Simulation summary

| crystal | symmetry | functional | result |
|---|---|---|---|
| orthorhombic Ir<sub>2</sub>RuV | Ama2 | r2SCAN | quadrupole coupling size (Ru) 28.7 MHz; highest NQR line (Ru) 8.23 MHz |
| SnMnLa₂O₆ | R3̄, rhombohedral | r2SCAN+U | quadrupole coupling size (Mn) 16.0 MHz; highest NQR line (Mn) 4.79 MHz; field gradient Vzz (Sn) 1.25 ×10²¹ V/m²; field gradient's asymmetry (Sn) 0.01; field gradient Vzz (O) 4.59 ×10²¹ V/m²; field gradient's asymmetry (O) 0.49 |
| tetragonal Zn<sub>2</sub>MgSc<sub>2</sub> | P4/mbm | r2SCAN | quadrupole coupling size (Mg) 5.22 MHz; highest NQR line (Mg) 1.57 MHz; field gradient Vzz (Zn) -2.19 ×10²¹ V/m²; field gradient's asymmetry (Zn) 0.10; quadrupole coupling size (Zn) 6.45 MHz; highest NQR line (Zn) 1.93 MHz |
| Cs2TlScBr6 | R-3 | r2SCAN+rVV10 | quadrupole coupling size (Br) 99.6 MHz; highest NQR line (Br) 49.9 MHz |
| La2NiRu | Amm2 | r2SCAN | quadrupole coupling size (Ru) 40.8 MHz; highest NQR line (Ru) 11.6 MHz |
| Y8BiAs3Te4 | R-3m | r2SCAN+rVV10 | quadrupole coupling size (As) 6.40 MHz; highest NQR line (As) 3.63 MHz |
| orthorhombic GaCuIrNi | Pmmm | r2SCAN | quadrupole coupling size (Cu) 12.8 MHz; highest NQR line (Cu) 6.94 MHz; field gradient Vzz (Ga) 4.92 ×10²¹ V/m²; field gradient's asymmetry (Ga) 0.08; quadrupole coupling size (Ga) 20.4 MHz; highest NQR line (Ga) 10.2 MHz |
| KNbOBr2Cl2 | C2 | r2SCAN+rVV10 | quadrupole coupling size (Cl) 17.0 MHz; highest NQR line (Cl) 8.63 MHz |
| monoclinic C<sub>10</sub>H<sub>10</sub>CdCl<sub>2</sub>N<sub>2</sub>S<sub>2</sub> | C2/c | r2SCAN+rVV10 | quadrupole coupling size (Cl) 18.9 MHz; highest NQR line (Cl) 9.65 MHz |
| Rb2KIrF6 | C2/m | r2SCAN | quadrupole coupling size (K) 1.20 MHz; highest NQR line (K) 0.639 MHz |
| RbTlMgCl6 | P312 | r2SCAN+rVV10 | quadrupole coupling size (Cl) 22.4 MHz; highest NQR line (Cl) 12.0 MHz |
| monoclinic ordered Sr<sub>0.5</sub>Ca<sub>0.5</sub>At<sub>2</sub> | P2/m | r2SCAN+rVV10 | quadrupole coupling size (Ca) 0.215 MHz; highest NQR line (Ca) 0.045 MHz |
| Mg2Rh5GaP2 | P4/mbm | r2SCAN | quadrupole coupling size (Ga) 1.59 MHz; highest NQR line (Ga) 0.796 MHz; field gradient Vzz (P) -3.10 ×10²¹ V/m²; field gradient's asymmetry (P) 0.32 |
| KNaSc2Cl8 | P2/m | r2SCAN+rVV10 | quadrupole coupling size (Na) 2.17 MHz; highest NQR line (Na) 1.15 MHz; field gradient Vzz (Sc) -4.21 ×10²¹ V/m²; field gradient's asymmetry (Sc) 0.45; quadrupole coupling size (Sc) 22.4 MHz; highest NQR line (Sc) 4.70 MHz |
| hexagonal Sn<sub>2</sub>Al<sub>3</sub>PtMg<sub>3</sub> | P-62m | r2SCAN | quadrupole coupling size (Al) 6.91 MHz; highest NQR line (Al) 1.96 MHz; field gradient Vzz (Sn) 2.58 ×10²¹ V/m²; field gradient's asymmetry (Sn) 0.00 |
| hexagonal Sn<sub>3</sub>RhNi<sub>2</sub>Sc<sub>3</sub> | P-62m | r2SCAN | quadrupole coupling size (Ni) 19.3 MHz; highest NQR line (Ni) 9.66 MHz; field gradient Vzz (Rh) 10.4 ×10²¹ V/m²; field gradient's asymmetry (Rh) 0.00; field gradient Vzz (Sn) 9.92 ×10²¹ V/m²; field gradient's asymmetry (Sn) 0.40 |
| tetragonal ZnNi<sub>6</sub>Cr | P4/mmm | r2SCAN | quadrupole coupling size (Zn) 1.14 MHz; highest NQR line (Zn) 0.341 MHz |
| monoclinic SbOSe | C2 | r2SCAN+rVV10 | quadrupole coupling size (O) 5.26 MHz; highest NQR line (O) 1.46 MHz; field gradient Vzz (Se) 48.6 ×10²¹ V/m²; field gradient's asymmetry (Se) 0.61 |
| SrNiPtGa2 | P4/nmm | r2SCAN | quadrupole coupling size (Ni) 6.05 MHz; highest NQR line (Ni) 3.03 MHz |
| AcAgOS | P4/nmm | r2SCAN | quadrupole coupling size (O) 0.377 MHz; highest NQR line (O) 0.113 MHz; field gradient Vzz (S) 2.50 ×10²¹ V/m²; field gradient's asymmetry (S) 0.00; quadrupole coupling size (S) 4.20 MHz; highest NQR line (S) 2.10 MHz |
| K3Sr3GaSb4 | P63mc | r2SCAN+rVV10 | quadrupole coupling size (Sr) 19.4 MHz; highest NQR line (Sr) 3.04 MHz; field gradient Vzz (Ga) 2.15 ×10²¹ V/m²; field gradient's asymmetry (Ga) 0.00; quadrupole coupling size (Ga) 8.90 MHz; highest NQR line (Ga) 4.45 MHz |
| cobaltaustinite (CaCoAsO<sub>5</sub>H) | - | r2SCAN+U | quadrupole coupling size (Co) 99.4 MHz; highest NQR line (Co) 20.7 MHz; field gradient Vzz (H) 3.53 ×10²¹ V/m²; field gradient's asymmetry (H) 0.01; quadrupole coupling size (H) 0.244 MHz; highest NQR line (H) 0.184 MHz |
| monoclinic AlCu<sub>2</sub>Se<sub>2</sub>S | Cc | r2SCAN | quadrupole coupling size (S) 2.64 MHz; highest NQR line (S) 1.46 MHz |
| triclinic VZn<sub>2</sub>BiO<sub>6</sub> | P-1 | r2SCAN | quadrupole coupling size (V) 1.45 MHz; highest NQR line (V) 0.281 MHz |
| ScNbP | Pnma | r2SCAN | quadrupole coupling size (Nb) 16.1 MHz; highest NQR line (Nb) 2.64 MHz; field gradient Vzz (P) 2.18 ×10²¹ V/m²; field gradient's asymmetry (P) 0.15 |
| monoclinic Zn<sub>2</sub>PdBa<sub>8</sub> | C2/m | r2SCAN | quadrupole coupling size (Zn) 3.54 MHz; highest NQR line (Zn) 1.01 MHz |
| Zr6PdAl2 | P-62m | r2SCAN | quadrupole coupling size (Al) 11.5 MHz; highest NQR line (Al) 3.46 MHz |
| tetragonal Cu<sub>2</sub>MgSc<sub>3</sub> | P4/mmm | r2SCAN | quadrupole coupling size (Cu) 1.68 MHz; highest NQR line (Cu) 0.841 MHz |
| trigonal CaBa<sub>3</sub>Ge<sub>2</sub>O<sub>6</sub> | P-3m1 | r2SCAN | quadrupole coupling size (Ge) 80.5 MHz; highest NQR line (Ge) 13.4 MHz; field gradient Vzz (O) 5.18 ×10²¹ V/m²; field gradient's asymmetry (O) 0.32; quadrupole coupling size (O) 3.21 MHz; highest NQR line (O) 0.944 MHz |
| Mg14NiMnO16 | P4/mmm | r2SCAN+U | quadrupole coupling size (Mn) 15.9 MHz; highest NQR line (Mn) 4.76 MHz |
| rhombohedral InCuPdBa | R3m | r2SCAN | quadrupole coupling size (Pd) 178 MHz; highest NQR line (Pd) 53.3 MHz; field gradient Vzz (Cu) 6.70 ×10²¹ V/m²; field gradient's asymmetry (Cu) 0.00; quadrupole coupling size (Cu) 35.7 MHz; highest NQR line (Cu) 17.8 MHz |
| trigonal MgEu<sub>2</sub>H<sub>6</sub> | P-3m1 | r2SCAN | quadrupole coupling size (Mg) 5.37 MHz; highest NQR line (Mg) 1.61 MHz; field gradient Vzz (H) 0.32 ×10²¹ V/m²; field gradient's asymmetry (H) 0.10; quadrupole coupling size (H) 0.022 MHz; highest NQR line (H) 0.017 MHz |